PdNiSi2 (space group Pmn2_1)
functional: r2SCAN+rVV10
formation energy per atom: -0.46 eV/atom

arsenic monosulfide (space group Fm-3m)
functional: DFT (PBEsol)
formation energy per atom: -0.01 eV/atom
measured: As4S4 (α, monoclinic, P21/c): formation enthalpy -146 kJ/mol (298.15 K)

PbGe2Te3 (space group Immm)
functional: r2SCAN meta-GGA
formation energy per atom: -0.13 eV/atom

ScB2N3 (space group Fmm2)
functional: r2SCAN+rVV10
formation energy per atom: -1.23 eV/atom

Zr3Si3N8 (space group Imm2)
functional: r2SCAN meta-GGA
remark: doubtful: it includes the strain energy of another functional's geometry
formation energy per atom: -1.18 eV/atom

BiSb3Te6, two-dimensional (2D) nanosheet
functional: optB88-vdW
formation energy per atom: -0.08 eV/atom

PdMoSe4 (space group P2/m)
functional: r2SCAN meta-GGA
remark: doubtful: it includes the strain energy of another functional's geometry
formation energy per atom: -0.30 eV/atom

NdCrB4 (space group Pbam)
functional: DFT (PBE)
formation energy per atom: -0.53 eV/atom

ReGe2 (space group C2/m)
functional: DFT (PBEsol)
formation energy per atom: -0.05 eV/atom
measured: ReGe2 (phase not stated): formation enthalpy -8.37 kJ/mol (vapor-tension measurements)

Sn3C5Si4 (space group P3m1)
functional: PET-MAD-S 1.6 (machine-learned potential)
formation energy per atom: 0.92 eV/atom

SLAO (space group I4mm)
functional: DFT (PBE)
formation energy per atom: -3.25 eV/atom

InAl2Sb3 (space group Cm)
functional: DFT (PBEsol)
formation energy per atom: -0.09 eV/atom